[HSE06-D3(BJ)//r2SCAN+rVV10] (0001)-oriented α-Al₂O₃ with a hydroxylated surface, 15.3 bridge-bonded OH per nm², reaction O-H* + (O)2Hf(NEtMe)2* → (O)3Hf(NEtMe)* + HNEtMe (later ligand exchange; following O-H* + Hf(NEtMe)4 → O-Hf(NEtMe)3* + HNEtMe and then O-H* + O-Hf(NEtMe)3* → (O)2Hf(NEtMe)2* + HNEtMe; the grafted Hf is bonded to two O and one OH of the surface), 1.37 nm² cell (remark: r2SCAN+rVV10 missed its lab check on barriers): activation barrier = 0.08 eV, reverse barrier (from the adsorbed products) = 0.97 eV, overall barrier (largest rise from any state to a later one, desorption included) = 0.97 eV
[rev-vdW-DF2] clean 2×1-reconstructed Si(001) surface, band of the scissor of AsH2 bonded to Si (one mode per cell) at the reacting site after the step AsH3(g) → AsH2* + H* (at the two atoms of one dimer (bare Si and bare Ge)), 2.4 nm² cell (remark: the product may have lower forms): harmonic wavenumber = 938 cm-1
[r2SCAN with HSE06 band edges] alpha-quartz SiO2 (space group P3221), Ge on Si's site, in the growth that favours it most, with chemical potentials relative to the elements of -3.25 eV for Ge and -6.86 eV for Si (remark: an unsure finite-size correction; not checked against measurements): formation energy with Fermi level at valence band top (charge -2) = 13.48 eV
[optB88-vdW//rev-vdW-DF2] CHCHO* + O* → CCHO* + OH* step on the (321) surface of Mo (remark: the same calculation in rev-vdW-DF2 missed its lab check): activation barrier from the separately adsorbed reactants = 1.23 eV
[LAK on r2SCAN geometries] amorphous oxide with a metal composition of In:Ga:Zn = 4:2:3, O atom (bonded to 4 In; to 3 In and 1 Zn without the defect; 3.96 Å from the defect) at an O vacancy holding two H (charge +2; as one H on metal and a hydroxyl; the missing O was bonded to 2 In and 2 Ga; nearest metals Ga at 1.8 Å, Ga at 2.2 Å, In at 2.4 Å, In at 2.5 Å and Zn at 3.5 Å) (remark: such values missed their lab check; a learned potential made the glass): quadrupole coupling C_Q of ¹⁷O = -2.11 MHz
[B2GP-PLYP-D3(BJ)//ωB97X-D3(BJ)] gaseous CoMe(CO)3⁺, doublet, cation of: tricarbonyl(methyl)cobalt: electronic energy of the quartet relative to the doublet = 1.09 eV
[RPBE on rescaled r2SCAN geometries] Nb (space group Im-3m), free-standing 0.5 nm thick (100) film, 3 atomic layers: density of states at the Fermi level = 1.02 states/(eV atom)
[LAK on r2SCAN geometries] am-InGaZnO₄, O atom (bonded to 2 In, 1 Ga and 1 Zn; 3.74 Å from the defect) at interstitial H (charge +1; as a hydroxyl; nearest metals Zn at 2.2 Å, Ga at 2.4 Å, In at 2.7 Å, Ga at 2.8 Å and In at 2.9 Å) (remark: such values missed their lab check; a learned potential made the glass): quadrupole coupling C_Q of ¹⁷O = 2.58 MHz
[r2SCAN + Landauer transport] TiSi₂ (C54) (331) twin boundary, with a the shortest axis and c the longest (remark: this method missed its lab check on pure metals' clean boundaries): specific resistance = 1.89 fΩ m², mean electron reflection probability = 55.2 %, Landauer conductance per area = 0.2922 ×10¹⁵ S/m²
[HISS] missing oxygen atom in amorphous In-Ga-Zn oxide with In, Ga and Zn in the atomic ratio 1:3:2, 168-atom sample no. 7, Fermi level at the conduction band minimum, against ½O2 (remark: a learned potential made the glass; not checked against measurements): formation energy at the most stable site (charge +2) = 4.32 eV, formation energy at the most stable site (charge 0) = 2.74 eV
[transition-state theory on r2SCAN+rVV10] amorphous Si3N4 with 4.3 NH2 and 4.3 NH per nm², WOCl4 adsorbed, 1.16 nm² cell (remark: not checked against measurements; includes a surface proton's move; one patch of a glass that a learned potential made; the slab has a lower form): Arrhenius activation energy of molecular desorption (250 °C) = 1.87 eV, log10 of the prefactor of molecular desorption in s⁻¹ (250 °C) = 18.5, log10 of the rate constant of molecular desorption in s⁻¹ (150 °C) = -3.7, log10 of the rate constant of molecular desorption in s⁻¹ (250 °C) = 0.5, log10 of the rate constant of molecular desorption in s⁻¹ (350 °C) = 3.4, log10 of the rate constant of molecular desorption in s⁻¹ (450 °C) = 5.5
[PBE0-D3(BJ)//ωB97X-D3(BJ)] the gas-phase ion-pair formation e⁻ + CoClBr → CoBr⁺ + Cl⁻ + e⁻ (remark: not checked against measurements): thermochemical threshold energy at 0 K = 9.12 eV